Pt2Ni8Ga (No. 12), (110) facet, d_slab = 3.5 Å by MACE-MPA-0 (machine-learned potential) → surface energy 2.10 J/m²
Ti6N2O (No. 162), (10-10) facet, d_slab = 17.8 Å by HISS (remark: doubtful: it includes the strain energy of another functional's geometry) → surface energy 2.95 J/m²
FrRbO4 (C2/m), (010) surface, 4.3 Å film by r2SCAN meta-GGA → surface energy 0.26 J/m²
ErAu2In (Fm-3m), (110) surface, 4.9 Å film by r2SCAN meta-GGA → surface energy 0.93 J/m²
Na2TlPO4 (No. 121), (100) facet, d_slab = 5.6 Å by HSE06 hybrid DFT → surface energy 0.31 J/m²
K2PtAs2 (Cmcm), (100) surface, 9.5 Å film by PET-OMAD-S (machine-learned potential) → surface energy 0.31 J/m²
hexagonal FeGe, (10-11) facet, d_slab = 7.7 Å by HSE12s (remark: doubtful: it includes the strain energy of another functional's geometry) → surface energy 1.75 J/m²
Ti5NbCo6 (No. 71), (010) facet, d_slab = 9.7 Å by r2SCAN+rVV10 (remark: doubtful: it includes the strain energy of another functional's geometry) → surface energy 3.23 J/m²
ZrMoN2 (No. 62), (010) facet, d_slab = 7.6 Å by DFT-LDA (remark: doubtful: it includes the strain energy of another functional's geometry) → surface energy 2.80 J/m²
ZrTiPt2Si2 (No. 26), (010) facet, d_slab = 14.9 Å by r2SCAN meta-GGA → surface energy 2.36 J/m²
MnFeAs (No. 189), (10-10) facet, d_slab = 21.4 Å by HSE06 hybrid DFT (remark: doubtful: it includes the strain energy of another functional's geometry) → surface energy 0.74 J/m²
WSb2S (No. 12), (010) facet, d_slab = 6.4 Å by DFT (PBEsol) → surface energy 1.00 J/m²